Calculated properties

Formula & Space group & Case & Functional & ΔH$_{f}$ [eV per atom] \\
\hline
Ca1 Co4 Ga4 Sr1 & F222 & SL with (m, n) = (1, 1) & r2SCAN meta-GGA & -0.15 \\
Hf4 N2 Ti1 Zr1 & Cmmm & SL with (m, n) = (2, 2) & HSE06 hybrid DFT & -0.91 \\